Simulation summary

ZrO2(-111) (monoclinic, hydroxylated, bridging OH at 4.5 nm⁻²), Cl atom (in ClF; bonded to F, and to 2 O of the surface) of reacted ClF3 (split into ClF (on O) and 2 × F (on Zr)), 0.75 nm⁻² coverage
functional: HSE06 ΔSCF on r²SCAN+rVV10 geometries
remark: not checked against measurements; other products may be lower; less sure, as electrons probably drifted into a level that the hole pulls down
Cl 2p3/2 binding energy shift relative to Cl bonded to 3 F in gas-phase ClF3: -4.66 eV

hydroxylated α-Al2O3 (0001) facet with bridge-bonded OH at a surface concentration of 15.3/nm², Cl atom (in Cl3Zr; bonded to Zr; accepting an H bond from O; Cl-Zr 2.42 Å; one of 2 alike) of the adsorbed product of the step O-H* + ZrCl4 → O-ZrCl3* + HCl, 0.73 nm⁻² coverage
functional: r²SCAN ΔSCF on r²SCAN+rVV10 geometries
remark: not checked against measurements; the product may have lower forms
Cl 2p3/2 binding energy shift relative to Cl bonded to Zr in gas-phase ZrCl4: -3.20 eV
initial-state contribution to the Cl 2p3/2 core-level shift relative to Cl bonded to Zr in gas-phase ZrCl4: -2.39 eV
final-state component ΔE_final of the Cl 2p3/2 shift from Cl bonded to Zr in ZrCl4 gas: -0.81 eV

hydroxylated α-cristobalite SiO2(101) (single silanols, 4.9 OH/nm²), Cl atom (in Cl4HOSi2; bonded to Si; one of 4 alike) of the adsorbed product of the step O-Si(SiCl3)Cl2* + H2O → O-Si(SiCl3)Cl(OH)* + HCl (earlier: Si2Cl6 binds at O-H and loses Cl as HCl; SiCl3 = trichlorosilyl), 0.61 nm⁻² coverage
functional: PBEsol ΔSCF on r²SCAN+rVV10 geometries
remark: not checked against measurements; the product may have lower forms
Cl 2p3/2 binding energy shift relative to Cl bonded to Si in gas-phase Si2Cl6: -0.39 eV

β-Si3N4 (0001) facet functionalized with NH2 at 6.0/nm² and NH at 6.0/nm², Cl atom (in ClH2Si; bonded to Si) of the adsorbed product of the step N-H* + SiH2Cl2 → N-SiH2Cl* + HCl, 0.67 nm⁻² coverage
functional: PBEsol ΔSCF on r²SCAN+rVV10 geometries
remark: not checked against measurements; the product may have lower forms
Cl 2p3/2 binding energy shift relative to Cl bonded to Si in gas-phase SiH2Cl2: -2.44 eV

amorphous HfO2 with 6.7 F per nm², Cl atom (in ClMoO2; bonded to Mo) of reacted MoO2Cl2 (split into ClMoO2 (on Hf and O) and Cl (on Hf)), coverage 0.84 per nm²
functional: PBEsol ΔSCF on r²SCAN+rVV10 geometries
remark: not checked against measurements; one small patch, and a learned potential made the glass; the surface is metastable, as it has a lower form; other products may be lower
Cl 2p3/2 binding energy shift relative to Cl bonded to Mo in gas-phase MoO2Cl2: -1.23 eV

clean bixbyite Y2O3(111) surface, Cl atom (in ClMoO2; bonded to Mo, and to Y of the surface) of reacted MoO2Cl2 (split into ClMoO2 (on O and Y) and Cl (on Y)), 0.52 nm⁻² coverage
functional: r²SCAN ΔSCF on r²SCAN+rVV10 geometries
remark: not checked against measurements; other products may be lower
Cl 2p3/2 binding energy shift relative to Cl bonded to Mo in gas-phase MoO2Cl2: -3.20 eV
initial-state contribution to the Cl 2p3/2 core-level shift relative to Cl bonded to Mo in gas-phase MoO2Cl2: -2.10 eV
final-state component ΔE_final of the Cl 2p3/2 shift from Cl bonded to Mo in MoO2Cl2 gas: -1.10 eV

bare Ir(111), Cl atom (in BCl2; bonded to B, and to Ir of the surface) of the adsorbed product of the step BCl3 → BCl2* + Cl*, coverage 0.98 per nm²
functional: r²SCAN ΔSCF on r²SCAN+rVV10 geometries
remark: not checked against measurements; the product may have lower forms
Cl 2p3/2 XPS chemical shift referenced to Cl bonded to B in the free BCl3 molecule after addition of the adsorbate-free surface's work function: -2.71 eV
initial-state contribution to the chlorine 2p3/2 chemical shift from chlorine bonded to boron in BCl3 vapour, corrected by adding the adsorbate-free substrate's work function: 0.64 eV
final-state component ΔE_final of the Cl 2p3/2 shift from Cl bonded to B in BCl3 gas, after addition of the work function of the surface without adsorbate: -3.35 eV

pristine am-InGaZnO4 surface, Cl atom (bonded to Al) of intact adsorbed AlCl3, 0.86 nm⁻² coverage
functional: HSE06 ΔSCF on r²SCAN+rVV10 geometries
remark: not checked against measurements; one small patch, and a learned potential made the glass
Cl 2p3/2 binding energy shift relative to Cl bonded to Al in gas-phase AlCl3: -2.12 eV

adsorbate-free CoSi2(111) cut to expose an intact Si-Co-Si sandwich layer, Cl atom (bonded to Ta; Cl-Ta 2.28 Å; one of 2 alike) of intact adsorbed TaCl5, 0.91 nm⁻² coverage
functional: RPBE ΔSCF on r²SCAN+rVV10 geometries
remark: not checked against measurements; at best metastable, as a reacted form is lower
Cl 2p3/2 XPS chemical shift from Cl in the 2.32 Å Cl–Ta bond of gas-phase TaCl5 (work function of the adsorbate-free surface added): -1.91 eV

bare W(110), Cl atom (in Cl2Si; bonded to Si) of reacted Si2Cl6 (split into ClSi (on W), Cl2Si (on W) and 3 × Cl (on W)), coverage 0.88 per nm²
functional: r²SCAN ΔSCF on r²SCAN+rVV10 geometries
remark: not checked against measurements; other products may be lower
Cl 2p3/2 XPS chemical shift referenced to Cl bonded to Si in the free Si2Cl6 molecule after addition of the adsorbate-free surface's work function: -2.66 eV
initial-state contribution to the chlorine 2p3/2 chemical shift from chlorine bonded to silicon in Si2Cl6 vapour, corrected by adding the adsorbate-free substrate's work function: -0.45 eV
final-state component ΔE_final of the Cl 2p3/2 shift from Cl bonded to Si in Si2Cl6 gas, after addition of the work function of the surface without adsorbate: -2.21 eV

Si0.5Ge0.5(100)-(2×1) with the dangling bond of every dimer atom saturated by one H, Cl atom (in ClH2Si; bonded to Si) of the adsorbed product of the step Si-H* + SiH2Cl2 → Si-SiH2Cl* + HCl, 0.82 nm⁻² coverage
functional: PBEsol ΔSCF on r²SCAN+rVV10 geometries
remark: not checked against measurements; one random arrangement of the alloy; the product may have lower forms
Cl 2p3/2 binding energy shift relative to Cl bonded to Si in gas-phase SiH2Cl2: -2.23 eV

clean (110) surface of NiAl, Cl atom (bonded to Al and 2 Ni of the surface) of reacted Si2Cl6 (split into Cl5Si2 (on Ni) and Cl (on Al and Ni)), 1.08 nm⁻² coverage
functional: RPBE ΔSCF on r²SCAN+rVV10 geometries
remark: not checked against measurements; other products may be lower
Cl 2p3/2 XPS chemical shift referenced to Cl bonded to Si in the free Si2Cl6 molecule after addition of the adsorbate-free surface's work function: -2.77 eV

adsorbate-free Mo(110), Cl atom (bonded to 3 Mo of the surface; one of 2 alike) of reacted TiCl4 (split into Cl2Ti (on Mo) and 2 × Cl (on Mo)), 0.89 nm⁻² coverage
functional: r²SCAN ΔSCF on r²SCAN+rVV10 geometries
remark: not checked against measurements; other products may be lower
Cl 2p3/2 XPS chemical shift referenced to Cl bonded to Ti in the free TiCl4 molecule after addition of the adsorbate-free surface's work function: -1.91 eV
initial-state contribution to the chlorine 2p3/2 chemical shift from chlorine bonded to titanium in TiCl4 vapour, corrected by adding the adsorbate-free substrate's work function: 0.82 eV
final-state component ΔE_final of the Cl 2p3/2 shift from Cl bonded to Ti in TiCl4 gas, after addition of the work function of the surface without adsorbate: -2.73 eV

bare wurtzite ZnO(10-10) surface, Cl atom (bonded to 2 Zn of the surface; one of 2 alike) of the adsorbed product of the step HfCl3* → HfCl2* + Cl* (earlier: HfCl4 dissociates at its bond to Cl), 0.75 nm⁻² coverage
functional: r²SCAN ΔSCF on r²SCAN+rVV10 geometries
remark: not checked against measurements; the product may have lower forms
Cl 2p3/2 binding energy shift relative to Cl bonded to Hf in gas-phase HfCl4: -1.91 eV
initial-state contribution to the Cl 2p3/2 core-level shift relative to Cl bonded to Hf in gas-phase HfCl4: -0.54 eV
final-state component ΔE_final of the Cl 2p3/2 shift from Cl bonded to Hf in HfCl4 gas: -1.37 eV

clean (10-10) surface of AlN, Cl atom (bonded to Al, and to Al of the surface) of intact adsorbed AlMe2Cl, 1.08 nm⁻² coverage
functional: r²SCAN ΔSCF on r²SCAN+rVV10 geometries
remark: not checked against measurements; at best metastable, as a reacted form is lower
core-level Cl 2p3/2 binding-energy shift (relative to Cl bonded to Al in gaseous AlMe2Cl): -0.53 eV
initial-state part of the Cl 2p3/2 shift (relative to Cl bonded to Al in gaseous AlMe2Cl): 1.03 eV
final-state (screening) part of the Cl 2p3/2 shift (relative to Cl bonded to Al in gaseous AlMe2Cl): -1.56 eV

adsorbate-free Rh(111), Cl atom (in AlCl2; bonded to Al) of reacted AlCl3 (split into AlCl2 (on Rh) and Cl (on Rh)), 1.01 nm⁻² coverage
functional: PBEsol ΔSCF on r²SCAN+rVV10 geometries
remark: not checked against measurements; other products may be lower
Cl 2p3/2 XPS chemical shift referenced to Cl bonded to Al in the free AlCl3 molecule after addition of the adsorbate-free surface's work function: -2.73 eV

clean (110) surface of GaAs, Cl atom (bonded to Ga of the surface) of reacted SiCl4 (split into Cl3Si (on As) and Cl (on Ga)), 0.74 nm⁻² coverage
functional: PBEsol ΔSCF on r²SCAN+rVV10 geometries
remark: not checked against measurements; other products may be lower
Cl 2p3/2 binding energy shift relative to Cl bonded to Si in gas-phase SiCl4: -3.80 eV

adsorbate-free Ru(0001), Cl atom (bonded to Si, and to Ru of the surface; one of 2 alike) of intact adsorbed Si2Cl6, 0.99 nm⁻² coverage
functional: r²SCAN ΔSCF on r²SCAN+rVV10 geometries
remark: not checked against measurements; at best metastable, as a reacted form is lower
Cl 2p3/2 XPS chemical shift referenced to Cl bonded to Si in the free Si2Cl6 molecule after addition of the adsorbate-free surface's work function: -1.03 eV
initial-state contribution to the chlorine 2p3/2 chemical shift from chlorine bonded to silicon in Si2Cl6 vapour, corrected by adding the adsorbate-free substrate's work function: 1.52 eV
final-state component ΔE_final of the Cl 2p3/2 shift from Cl bonded to Si in Si2Cl6 gas, after addition of the work function of the surface without adsorbate: -2.55 eV

clean (110) surface of RuAl, Cl atom (bonded to Sn, and to Ru of the surface; Cl-Sn 2.78 Å, Cl-surface Ru 2.40 Å) of intact adsorbed SnCl4, 1.00 nm⁻² coverage
functional: RPBE ΔSCF on r²SCAN+rVV10 geometries
remark: not checked against measurements; partly dissociated, with a bond stretched by over 18%; at best metastable, as a reacted form is lower
Cl 2p3/2 XPS chemical shift referenced to Cl bonded to Sn in the free SnCl4 molecule after addition of the adsorbate-free surface's work function: -3.90 eV

Si(100)-(2×1), with one OH and one H on each dimer, and every OH on the same side of the row, Cl atom (bonded to Mo; one of 2 alike) of intact adsorbed MoO2Cl2, coverage 0.85 per nm²
functional: r²SCAN ΔSCF on r²SCAN+rVV10 geometries
remark: not checked against measurements; at best metastable, as a reacted form is lower; less sure, as electrons probably drifted into a level that the hole pulls down
Cl 2p3/2 binding energy shift relative to Cl bonded to Mo in gas-phase MoO2Cl2: -2.83 eV
final-state component ΔE_final of the Cl 2p3/2 shift from Cl bonded to Mo in MoO2Cl2 gas: -1.65 eV

clean bixbyite In2O3(111) surface, Cl atom (in Cl3Hf; bonded to Hf; Cl-Hf 2.32 Å) of the adsorbed product of the step HfCl4 → HfCl3* + Cl*, 0.56 nm⁻² coverage
functional: r²SCAN ΔSCF on r²SCAN+rVV10 geometries
remark: not checked against measurements; the product may have lower forms
Cl 2p3/2 binding energy shift relative to Cl bonded to Hf in gas-phase HfCl4: -2.45 eV
initial-state contribution to the Cl 2p3/2 core-level shift relative to Cl bonded to Hf in gas-phase HfCl4: -1.44 eV
final-state component ΔE_final of the Cl 2p3/2 shift from Cl bonded to Hf in HfCl4 gas: -1.01 eV